GaIn₂Te₂Se [Immm], +3% axial strain in the [010] direction by r²SCAN+rVV10 → DOS near EF (about ±0.2 eV) 0.339 states/eV per atom
AlMo₂Ir [P4/mmm] by SCAN → DOS near EF (about ±0.2 eV) 0.524 states/eV per atom, ⟨vF⟩ 3.061 10⁵ m/s
TiSi [Cmmm], +1% (010) biaxial strain, out-of-plane dimension fixed by optB86b-vdW → DOS near EF (about ±0.2 eV) 0.566 states/eV per atom, ⟨vF⟩ 4.267 10⁵ m/s, strain energy 2.864 meV atom⁻¹, direction-averaged in-plane stress σip (positive for tension) 3.282 GPa
BaNi2As2 [C2/m] by MS2 → DOS near EF (about ±0.2 eV) 0.679 states/eV per atom
Cu3Au-type Cu₃Pd, (001)-plane biaxial strain: +2% by GGA-PBEsol → DOS near EF (about ±0.2 eV) 0.367 states/eV per atom, strain energy 4.207 meV atom⁻¹, direction-averaged in-plane stress σip (positive for tension) 2.546 GPa
Sn3C2Ge [I-4m2] by GGA-PBE (remark: doubtful) → DOS near EF (about ±0.2 eV) 0.097 states/eV per atom
NiCoFe₂B₄ [Pm] by GGA-PBEsol → DOS near EF (about ±0.2 eV) 0.496 states/eV per atom, spin polarization around the Fermi energy -55.32 %, maximum site-projected spin moment 0.675 μB
InAu [P4/mmm], initialized in the P4/mmm phase by GGA-PBE → DOS near EF (about ±0.2 eV) 0.317 states/eV per atom, ⟨vF⟩ 11.50 10⁵ m/s, GH 7.32 GPa, Hill-averaged Young's modulus 21.21 GPa, C11 79.88 GPa, C12 62.83 GPa
LaLiSb₂ [P4/nmm] by rSCAN (remark: doubtful) → DOS near EF (about ±0.2 eV) 0.200 states/eV per atom
Ga₄NP₂Sb [P-4m2] by PW91 → DOS near EF (about ±0.2 eV) 0.087 states/eV per atom
Ru₂BaSrO₆ [P4/mmm] by GGA-PBEsol (remark: doubtful) → DOS near EF (about ±0.2 eV) 0.520 states/eV per atom, maximum site-projected spin moment 1.148 μB
β-AlLi [Fd-3m] by GGA-PBE → DOS near EF (about ±0.2 eV) 0.175 states/eV per atom, ⟨vF⟩ 5.499 10⁵ m/s